Compound  System  Method  Remark  Result
gaseous WOCl3⁻  triplet, anion of: trichlorooxotungsten  ωB97X-D3(BJ)  -  Hirshfeld partial charge on tungsten 0.38 e; Hirshfeld partial charge on oxygen -0.40 e; least positive chlorine partial atomic charge (Hirshfeld) -0.35 e; most positive chlorine Hirshfeld atomic charge -0.32 e; unpaired spin population on tungsten from Hirshfeld analysis 1.63; unpaired spin population on oxygen from Hirshfeld analysis 0.01
gaseous WOF4⁺  doublet, cation of: tetrafluorooxotungsten  ωB97X-D3(BJ)  -  Hirshfeld partial charge on tungsten 1.24 e; Hirshfeld partial charge on oxygen -0.01 e; least positive fluorine partial atomic charge (Hirshfeld) -0.06 e; most positive fluorine Hirshfeld atomic charge -0.05 e; unpaired spin population on tungsten from Hirshfeld analysis -0.02; unpaired spin population on oxygen from Hirshfeld analysis 0.90
gaseous W(NH3)⁺  sextet, cation of: amminetungsten  ωB97X-D3(BJ)  -  Hirshfeld partial charge on tungsten 0.57 e; Hirshfeld charge of the ammine ligand 0.43 e; unpaired spin population on tungsten from Hirshfeld analysis 4.87; integrated Hirshfeld spin density on the NH₃ ligand 0.13
gaseous WBr5⁻  triplet, anion of: tungsten pentabromide  ωB97X-D3(BJ)  -  Hirshfeld partial charge on tungsten 0.26 e; least positive bromine partial atomic charge (Hirshfeld) -0.35 e; most positive bromine Hirshfeld atomic charge -0.19 e; unpaired spin population on tungsten from Hirshfeld analysis 1.59; lowest integrated spin density on a single Br atom (Hirshfeld partitioning) 0.05; highest Hirshfeld-partitioned spin population at a single Br center 0.12
gaseous WCl5(SH)⁻  doublet, anion of: pentachloro(sulfanyl)tungsten  ωB97X-D3(BJ)  -  Hirshfeld partial charge on tungsten 0.41 e; least positive chlorine partial atomic charge (Hirshfeld) -0.31 e; most positive chlorine Hirshfeld atomic charge -0.22 e; Hirshfeld charge on the SH ligand -0.16 e; unpaired spin population on tungsten from Hirshfeld analysis 0.78; lowest integrated spin density on a single Cl atom (Hirshfeld partitioning) 0.00
gaseous WHF4⁺  singlet, cation of: tetrafluorohydridotungsten  ωB97X-D3(BJ)  -  Hirshfeld partial charge on tungsten 1.20 e; Hirshfeld partial charge on hydrogen 0.05 e; least positive fluorine partial atomic charge (Hirshfeld) -0.07 e; most positive fluorine Hirshfeld atomic charge -0.05 e
gaseous WO2H(OiPr)⁺  doublet, cation of: hydrido(isopropoxo)dioxotungsten  ωB97X-D3(BJ)  -  Hirshfeld partial charge on tungsten 0.92 e; q_Hirshfeld of each terminal O on the central W -0.26 e; Hirshfeld atomic charge of the terminal H on the W centre -0.04 e; net charge on the O-i-Pr group from Hirshfeld population analysis 0.62 e; unpaired spin population on tungsten from Hirshfeld analysis -0.01; Hirshfeld spin population on each terminal O atom bonded to the central W 0.03
gaseous WH2Cl3  name: trichlorodihydridotungsten  ωB97X-D3(BJ)  a structure keeps a stray imaginary mode  Hirshfeld partial charge on tungsten 0.43 e; Hirshfeld (stockholder) charge of each H atom -0.05 e; least positive chlorine partial atomic charge (Hirshfeld) -0.13 e; most positive chlorine Hirshfeld atomic charge -0.08 e; unpaired spin population on tungsten from Hirshfeld analysis 0.80; Hirshfeld spin on each H 0.01
gaseous WOCl4(SMe2)⁻  doublet, anion of: tetrachloro(dimethyl sulfide)oxotungsten  ωB97X-D3(BJ)  -  Hirshfeld partial charge on tungsten 0.44 e; Hirshfeld partial charge on oxygen -0.31 e; least positive chlorine partial atomic charge (Hirshfeld) -0.30 e; most positive chlorine Hirshfeld atomic charge -0.28 e; Hirshfeld charge on the dimethyl sulfide ligand 0.01 e; unpaired spin population on tungsten from Hirshfeld analysis 0.81
gaseous WCl4(NH2)  name: amidotetrachlorotungsten  ωB97X-D3(BJ)  -  Hirshfeld partial charge on tungsten 0.55 e; least positive chlorine partial atomic charge (Hirshfeld) -0.18 e; most positive chlorine Hirshfeld atomic charge -0.10 e; Hirshfeld partial charge on the amido ligand 0.02 e; unpaired spin population on tungsten from Hirshfeld analysis 0.77; lowest integrated spin density on a single Cl atom (Hirshfeld partitioning) 0.01
gaseous W(OMe)⁺  quintet, cation of: methoxotungsten  ωB97X-D3(BJ)  -  Hirshfeld partial charge on tungsten 0.89 e; Hirshfeld partial charge on the methoxido ligand 0.11 e; unpaired spin population on tungsten from Hirshfeld analysis 3.92; Hirshfeld spin density on the methoxy group 0.08
gaseous WF5(NHMe)⁺  doublet, cation of: pentafluoro(methylamido)tungsten  ωB97X-D3(BJ)  the ion is at best metastable  Hirshfeld partial charge on tungsten 1.08 e; least positive fluorine partial atomic charge (Hirshfeld) -0.11 e; most positive fluorine Hirshfeld atomic charge -0.08 e; Hirshfeld charge on the methylamido ligand 0.44 e; unpaired spin population on tungsten from Hirshfeld analysis 0.02; lowest integrated spin density on a single F atom (Hirshfeld partitioning) -0.01
gaseous W(OH)3⁺  singlet, cation of: trihydroxotungsten  ωB97X-D3(BJ)  -  Hirshfeld partial charge on tungsten 0.83 e; sum of the O and H Hirshfeld charges in each hydroxo ligand 0.06 e
gaseous WO2Cl⁺  singlet, cation of: chlorodioxotungsten  ωB97X-D3(BJ)  -  Hirshfeld partial charge on tungsten 1.25 e; Hirshfeld (stockholder) charge of each O atom -0.17 e; Hirshfeld partial charge on chlorine 0.10 e
gaseous WF4Cl⁻  triplet, anion of: chlorotetrafluorotungsten  ωB97X-D3(BJ)  -  Hirshfeld partial charge on tungsten 0.55 e; least positive fluorine partial atomic charge (Hirshfeld) -0.36 e; most positive fluorine Hirshfeld atomic charge -0.26 e; Hirshfeld partial charge on chlorine -0.41 e; unpaired spin population on tungsten from Hirshfeld analysis 1.62; lowest integrated spin density on a single F atom (Hirshfeld partitioning) 0.06
gaseous W(CO)(NO)  name: carbonyl(nitrosyl)tungsten  ωB97X-D3(BJ)  -  Hirshfeld partial charge on tungsten 0.39 e; sum of Hirshfeld atomic charges over the CO ligand -0.16 e; Hirshfeld charge on the nitrosyl ligand -0.23 e; unpaired spin population on tungsten from Hirshfeld analysis 1.23; integrated spin density on the CO ligand (Hirshfeld partitioning) -0.03; Hirshfeld spin population on the nitrosyl ligand -0.20